collision-limit rate theory on r2SCAN-D4//ωB97X-D3(BJ) gives the ligand-exchange pathway from AlF3 + Al(CH3)2Cl to AlClF2 + Al(CH3)2F in the gas phase (remark: not checked against measurements; no saddle was found, and the real rate may be far lower; the pair may be trapped as a complex) an upper-bound log₁₀[k_∞(100 °C)/(cm³ molec⁻¹ s⁻¹)] of -9.5, an upper-bound log₁₀[k_∞(200 °C)/(cm³ molec⁻¹ s⁻¹)] of -9.5, an upper-bound log₁₀[k_∞(300 °C)/(cm³ molec⁻¹ s⁻¹)] of -9.5 and an upper-bound log₁₀[k_∞(400 °C)/(cm³ molec⁻¹ s⁻¹)] of -9.4. collision theory for hard spheres 5 Å across gives the gas-phase insertion pathway from WBr5 + SiH2 to W(SiH2Br)Br4 (remark: not checked against measurements; no saddle was found, and the real rate may be far lower; may be far slower at low pressure) an upper-bound log₁₀[k_∞(100 °C)/(cm³ molec⁻¹ s⁻¹)] of -9.4, an upper-bound log₁₀[k_∞(200 °C)/(cm³ molec⁻¹ s⁻¹)] of -9.3, an upper-bound log₁₀[k_∞(300 °C)/(cm³ molec⁻¹ s⁻¹)] of -9.3 and an upper-bound log₁₀[k_∞(400 °C)/(cm³ molec⁻¹ s⁻¹)] of -9.3. collision-limit rate theory on PW6B95-D3(BJ)//ωB97X-D3(BJ) predicts that the ligand-exchange pathway from ZrF4 + AlH3 to ZrHF3 + AlH2F in the gas phase (remark: not checked against measurements; no saddle was found, and the real rate may be far lower; the pair may be trapped as a complex) has an upper-bound log₁₀[k_∞(100 °C)/(cm³ molec⁻¹ s⁻¹)] of -12.7, an upper-bound log₁₀[k_∞(200 °C)/(cm³ molec⁻¹ s⁻¹)] of -11.7, an upper-bound log₁₀[k_∞(300 °C)/(cm³ molec⁻¹ s⁻¹)] of -11.0 and an upper-bound log₁₀[k_∞(400 °C)/(cm³ molec⁻¹ s⁻¹)] of -10.6. collision theory for hard spheres 5 Å across predicts that the gas-phase insertion pathway from TaBr5 + SiCl2 to Ta(SiBrCl2)Br4 (remark: not checked against measurements; no saddle was found, and the real rate may be far lower; may be far slower at low pressure) has an upper-bound log₁₀[k_∞(100 °C)/(cm³ molec⁻¹ s⁻¹)] of -9.6, an upper-bound log₁₀[k_∞(200 °C)/(cm³ molec⁻¹ s⁻¹)] of -9.6, an upper-bound log₁₀[k_∞(300 °C)/(cm³ molec⁻¹ s⁻¹)] of -9.5 and an upper-bound log₁₀[k_∞(400 °C)/(cm³ molec⁻¹ s⁻¹)] of -9.5. collision-limit rate theory on PW6B95-D3(BJ)//ωB97X-D3(BJ) predicts that the ligand-exchange pathway from CuCl + BH3 to CuH + BH2Cl in the gas phase (remark: not checked against measurements; no saddle was found, and the real rate may be far lower) has an upper-bound log₁₀[k_∞(100 °C)/(cm³ molec⁻¹ s⁻¹)] of -11.6, an upper-bound log₁₀[k_∞(200 °C)/(cm³ molec⁻¹ s⁻¹)] of -11.0, an upper-bound log₁₀[k_∞(300 °C)/(cm³ molec⁻¹ s⁻¹)] of -10.6 and an upper-bound log₁₀[k_∞(400 °C)/(cm³ molec⁻¹ s⁻¹)] of -10.4. collision-limit rate theory on ωB97M-V//ωB97X-D3(BJ) predicts that the ligand-exchange reaction Ni(tmeda)Cl2(g) + BH3(g) → NiH(tmeda)Cl(g) + BH2Cl(g) (tmeda: tetramethylethylenediamine) (remark: not checked against measurements; no saddle was found, and the real rate may be far lower; a ground state's spin is unsure) has an upper-bound log₁₀[k_∞(100 °C)/(cm³ molec⁻¹ s⁻¹)] of -18.0, an upper-bound log₁₀[k_∞(200 °C)/(cm³ molec⁻¹ s⁻¹)] of -15.8, an upper-bound log₁₀[k_∞(300 °C)/(cm³ molec⁻¹ s⁻¹)] of -14.5 and an upper-bound log₁₀[k_∞(400 °C)/(cm³ molec⁻¹ s⁻¹)] of -13.5. collision theory for hard spheres 5 Å across gives the gas-phase insertion pathway from MoO2F2 + SiH2 to MoO2(SiH2F)F (remark: not checked against measurements; no saddle was found, and the real rate may be far lower; may be far slower at low pressure) an upper-bound log₁₀[k_∞(100 °C)/(cm³ molec⁻¹ s⁻¹)] of -9.4, an upper-bound log₁₀[k_∞(200 °C)/(cm³ molec⁻¹ s⁻¹)] of -9.3, an upper-bound log₁₀[k_∞(300 °C)/(cm³ molec⁻¹ s⁻¹)] of -9.3 and an upper-bound log₁₀[k_∞(400 °C)/(cm³ molec⁻¹ s⁻¹)] of -9.2. collision-limit rate theory on ωB97M-V//ωB97X-D3(BJ) gives the gas-phase ligand exchange AlH(CH3)2 + Zn(C2H5)2 → Al(C2H5)(CH3)2 + ZnH(C2H5) (remark: not checked against measurements; no saddle was found, and the real rate may be far lower) an upper-bound log₁₀[k_∞(100 °C)/(cm³ molec⁻¹ s⁻¹)] of -9.5, an upper-bound log₁₀[k_∞(200 °C)/(cm³ molec⁻¹ s⁻¹)] of -9.4, an upper-bound log₁₀[k_∞(300 °C)/(cm³ molec⁻¹ s⁻¹)] of -9.4 and an upper-bound log₁₀[k_∞(400 °C)/(cm³ molec⁻¹ s⁻¹)] of -9.3. collision theory for hard spheres 5 Å across gives the gas-phase abstraction IrF6 + SiCl3 → IrF5 + SiCl3F (remark: not checked against measurements; no saddle was found, and the real rate may be far lower) an upper-bound log₁₀[k_∞(100 °C)/(cm³ molec⁻¹ s⁻¹)] of -9.6, an upper-bound log₁₀[k_∞(200 °C)/(cm³ molec⁻¹ s⁻¹)] of -9.6, an upper-bound log₁₀[k_∞(300 °C)/(cm³ molec⁻¹ s⁻¹)] of -9.5 and an upper-bound log₁₀[k_∞(400 °C)/(cm³ molec⁻¹ s⁻¹)] of -9.5. collision-limit rate theory on ωB97M-V//ωB97X-D3(BJ) predicts that the gas-phase ligand exchange HfI4 + AlH(CH3)2 → HfHI3 + Al(CH3)2I (remark: not checked against measurements; no saddle was found, and the real rate may be far lower) has an upper-bound log₁₀[k_∞(100 °C)/(cm³ molec⁻¹ s⁻¹)] of -11.9, an upper-bound log₁₀[k_∞(200 °C)/(cm³ molec⁻¹ s⁻¹)] of -11.0, an upper-bound log₁₀[k_∞(300 °C)/(cm³ molec⁻¹ s⁻¹)] of -10.5 and an upper-bound log₁₀[k_∞(400 °C)/(cm³ molec⁻¹ s⁻¹)] of -10.1. collision theory for hard spheres 5 Å across predicts that the gas-phase reaction MoF6 + Si(NH2)3 → MoF5 + SiF(NH2)3 (second reactant: a molecular model of a K centre, which is a threefold Si with an unpaired electron; surface modeled: silicon nitride) (remark: not checked against measurements; no saddle was found, and the real rate may be far lower; the pair has a much lower bound form, so the molecule may stay on the site instead) has an upper-bound log₁₀[k_∞(100 °C)/(cm³ molec⁻¹ s⁻¹)] of -9.5, an upper-bound log₁₀[k_∞(200 °C)/(cm³ molec⁻¹ s⁻¹)] of -9.5, an upper-bound log₁₀[k_∞(300 °C)/(cm³ molec⁻¹ s⁻¹)] of -9.4 and an upper-bound log₁₀[k_∞(400 °C)/(cm³ molec⁻¹ s⁻¹)] of -9.4. collision-limit rate theory on CCSD(T)//ωB97X-D3(BJ) predicts that the ligand-exchange pathway from NbCl5 + BH3 to NbHCl4 + BH2Cl in the gas phase (remark: not checked against measurements; no saddle was found, and the real rate may be far lower) has an upper-bound log₁₀[k_∞(100 °C)/(cm³ molec⁻¹ s⁻¹)] of -9.3, an upper-bound log₁₀[k_∞(200 °C)/(cm³ molec⁻¹ s⁻¹)] of -9.2, an upper-bound log₁₀[k_∞(300 °C)/(cm³ molec⁻¹ s⁻¹)] of -9.2 and an upper-bound log₁₀[k_∞(400 °C)/(cm³ molec⁻¹ s⁻¹)] of -9.1.